Calculated properties

At the GGA-PBEsol level, HfTiZr6Pd4 [I4mm] shows a ΔEf of -0.48 eV per atom.
According to mBEEF, In4NiCoSc6 [I4/mmm] (remark: doubtful: it includes the strain energy of another functional's geometry) has a ΔEf of -0.54 eV per atom.
At the SevenNet-0 (machine-learned potential) level, LiBa5Nb4O15 [R-3m] shows a ΔEf of -2.85 eV per atom.
At the TM level, MoGeSi [P4/mmm] (remark: doubtful: it includes the strain energy of another functional's geometry) shows a ΔEf of -0.49 eV per atom.
According to HSE06, CdPb2Se2Te [P-3m1] has a ΔEf of -0.53 eV per atom.
According to GGA-PBEsol, WLiNa2O3F3 [R3] has a ΔEf of -2.54 eV per atom.
At the r2SCAN+SOC level, Zr4AlC2Sb [P-6m2] (remark: doubtful: it includes the strain energy of another functional's geometry) shows a ΔEf of -0.85 eV per atom.
At the r2SCAN+SOC level, HgZn2S3 [R3m] (remark: doubtful: it includes the strain energy of another functional's geometry) shows a ΔEf of -0.72 eV per atom.
At the GGA-PBEsol level, Rh2W [I41/amd] shows a ΔEf of -0.20 eV per atom.
According to r²SCAN, Al4Fe3 [C2/m] (remark: doubtful: it includes the strain energy of another functional's geometry) has a ΔEf of -0.26 eV per atom.
At the MS0 level, MnMoNbTa [P4mm] (remark: doubtful: it includes the strain energy of another functional's geometry) shows a ΔEf of -0.16 eV per atom.
According to HSE06+D3(BJ), ZrTi3Te12 [Cm] (remark: doubtful: it includes the strain energy of another functional's geometry) has a ΔEf of -0.65 eV per atom.
At the r²SCAN level, a nanosheet of BiTeSe4 [P2/m] (1L nanosheet) (remark: doubtful: it includes the strain energy of another functional's geometry) shows a ΔEf of -0.04 eV per atom.
At the PET-OMAD-S (machine-learned potential) level, SnZrScC [P-6m2] shows a ΔEf of -0.82 eV per atom.
According to r2SCAN+SOC, AuCu4 [I4/m] (remark: doubtful: it includes the strain energy of another functional's geometry) has a ΔEf of -0.03 eV per atom.
According to r²SCAN, Zn2SrRb2Se3S [Cm] has a ΔEf of -1.40 eV per atom.